Task: estimate the PBEsol result for zinc-blende BeS (F-43m) (+3% uniaxial strain along [111], other dimensions held).
Answer: mean NN distance 2.107 Å, shortest S–neighbor distance in the first coordination shell 2.107 Å and d_max from S to its first coordination shell 2.141 Å

Task: estimate the PBEsol result for In3STe2 (P-3m1) (on the lattice of Pb3STe2).
Answer: mean NN distance 3.029 Å and mean distance d_avg of the 6 nearest atoms from the In site 3.136 Å

Task: estimate the r2SCAN result for α-germanium(II) telluride (-3% strain along the [1-100] axis, no transverse cell relaxation).
Answer: mean NN distance 2.774 Å, shortest Ge–neighbor distance in the first coordination shell 2.774 Å and d_max from Ge to its first coordination shell 3.270 Å

Q: What does PBEsol give for Na2Te (Fm-3m) (-2.4% biaxial strain in the (001) plane, other dimensions held)?
A: The mean NN distance is 3.084 Å, the shortest Te–neighbor distance in the first coordination shell is 3.084 Å and the d_max from Te to its first coordination shell is 3.084 Å.

Q: What does PBEsol give for N1 Ru1 Zr2 (P63/mmc) (fixed Zr2RuC cell)?
A: The mean NN distance is 2.409 Å and the mean distance d_avg of the 6 nearest atoms from the N site is 2.287 Å.

Task: estimate the r2SCAN result for B2 VRu (Pm-3m) (+5.4% shear strain between [001] and [110]).
Answer: mean NN distance 2.520 Å, shortest Ru–neighbor distance in the first coordination shell 2.520 Å and d_max from Ru to its first coordination shell 2.652 Å

Q: What does rev-vdW-DF2 give for graphite (C) (P63/mmc) (+1% biaxial strain in the (0001) plane, other dimensions held)?
A: The mean NN distance is 1.437 Å, the shortest C–neighbor distance in the first coordination shell is 1.437 Å and the d_max from C to its first coordination shell is 1.437 Å.

Task: estimate the r2SCAN result for ordered Mg0.5Zn0.5Se (R-3m) (+2.25% shear, axes [11-20] and [0001]).
Answer: mean NN distance 2.645 Å, shortest Se–neighbor distance in the first coordination shell 2.619 Å and d_max from Se to its first coordination shell 2.729 Å

Task: estimate the PBEsol result for Ba1 Ga1 Ge1 H1 (P3m1) (remark: doubtful).
Answer: mean NN distance 2.140 Å and average Ga-site bond length (first coordination sphere) 1.732 Å

Q: What does PBEsol give for Al2 Rh1 Ti1 (P-6m2) (fixed TiAgAl2 cell)?
A: The mean NN distance is 2.672 Å and the mean distance d_avg of the 12 nearest atoms from the Rh site is 2.744 Å.

Task: estimate the PBEsol result for Ti2AlC MAX phase ((0001) plane strained biaxially by +1.5%, remaining dimensions unchanged).
Answer: mean NN distance 2.304 Å, shortest Al–neighbor distance in the first coordination shell 2.895 Å and d_max from Al to its first coordination shell 3.083 Å

Task: estimate the PBEsol result for Ge1 Ni1 Zr1 (F-43m) (fixed TiNiGe cell).
Answer: mean NN distance 2.421 Å and mean distance d_avg of the 4 nearest atoms from the Zr site 2.421 Å

Q: What does PBEsol give for zinc-blende cadmium(II) sulfide (F-43m) ((111) plane strained biaxially by -2.25%, remaining dimensions unchanged)?
A: The mean NN distance is 2.489 Å, the shortest Cd–neighbor distance in the first coordination shell is 2.489 Å and the d_max from Cd to its first coordination shell is 2.489 Å.

Task: estimate the r2SCAN result for Sb2 Sr1 Zn2 (P-3m1) (fixed CaZn2Sb2 cell).
Answer: mean NN distance 2.782 Å and mean distance d_avg of the 6 nearest atoms from the Sr site 3.252 Å

Task: estimate the PBEsol result for Ga1 Zr2 (I4/mcm) (fixed Zr2Ni cell).
Answer: mean NN distance 2.694 Å and mean distance d_avg of the 10 nearest atoms from the Ga site 2.721 Å

Task: estimate the PBEsol result for Ca1 Ge2 Ni2 (I4/mmm) (fixed CaPd2Ge2 cell).
Answer: mean NN distance 2.578 Å and mean distance d_avg of the 4 nearest atoms from the Ni site 2.394 Å

Q: What does PBEsol give for C15 ZrZn2 (Fd-3m) (-3% strain along the [001] axis, no transverse cell relaxation)?
A: The mean NN distance is 2.671 Å, the shortest Zn–neighbor distance in the first coordination shell is 2.535 Å and the d_max from Zn to its first coordination shell is 2.573 Å.

Task: estimate the PBEsol result for As2 Ca1 Ni2 (I4/mmm) (fixed BaNi2As2 cell).
Answer: mean NN distance 2.566 Å and mean distance d_avg of the 16 nearest atoms from the Ca site 3.447 Å

Q: What does PBEsol give for w-boron nitride (P63mc) (+1.5% shear, axes [1-100] and [0001])?
A: The mean NN distance is 1.556 Å, the shortest N–neighbor distance in the first coordination shell is 1.554 Å and the d_max from N to its first coordination shell is 1.574 Å.

Q: What does PBEsol give for Au1 Cu2 In1 (P3m1) (fixed AuAg2In cell)?
A: The mean NN distance is 2.707 Å and the mean distance d_avg of the 12 nearest atoms from the Cu site is 2.852 Å.

Task: estimate the PBEsol result for Lu1 Rh2 (Fd-3m) (fixed LuNi2 cell).
Answer: mean NN distance 2.606 Å and mean distance d_avg of the 6 nearest atoms from the Rh site 2.464 Å

Q: What does PBEsol give for zinc-blende aluminium arsenide (-3.6% strain along the [110] axis, no transverse cell relaxation)?
A: The mean NN distance is 2.423 Å, the shortest As–neighbor distance in the first coordination shell is 2.423 Å and the d_max from As to its first coordination shell is 2.442 Å.

Q: What does r2SCAN give for SnSi3 (P-4m2) (-2.4% uniaxial strain along [100], other dimensions held)?
A: The mean NN distance is 2.414 Å, the shortest Si–neighbor distance in the first coordination shell is 2.365 Å and the d_max from Si to its first coordination shell is 2.550 Å.

Q: What does r2SCAN give for alpha-Sn (Fd-3m) (-2.4% uniaxial strain along [110], other dimensions held)?
A: The mean NN distance is 2.814 Å, the shortest Sn–neighbor distance in the first coordination shell is 2.814 Å and the d_max from Sn to its first coordination shell is 2.829 Å.